{"formula": "α-Al2O3", "case": "copper in an interstitial position next to a gallium-for-aluminum substitution, charge +1, atom: Cu with 6 O at 2.05 to 2.07 Å and 2 Al at 2.18 to 2.20 Å, part of the defect", "xc": "HSE06 ΔSCF on r2SCAN geometries", "remark": "such values missed their lab check, which had only other elements", "Cu 2p XPS chemical shift vs. Cu on the Al site (q = -2) [eV]": 2.77}
{"formula": "ZB GaAs", "case": "oxygen-for-arsenic substitution next to a copper-for-gallium substitution, charge -1, atom: Cu with 3 As at 2.30 Å, part of the defect", "xc": "PBEsol ΔSCF on r2SCAN geometries", "remark": "such values missed their lab check, which had only other elements; one k-point can split like atoms by about 0.3 eV", "Cu 2p XPS chemical shift vs. Cu on the Ga site (q = -2) [eV]": 0.32}
{"formula": "m-HfO2", "case": "copper in an interstitial position next to an aluminum-for-hafnium substitution, charge 0, atom: Cu with 5 O at 1.99 to 2.21 Å, 1 Al at 2.42 Å and 2 Hf at 2.80 to 2.82 Å, part of the defect", "xc": "HSE06 ΔSCF on r2SCAN geometries", "remark": "such values missed their lab check, which had only other elements", "Cu 2p XPS chemical shift vs. Cu on the Hf site (q = -3) [eV]": 2.19}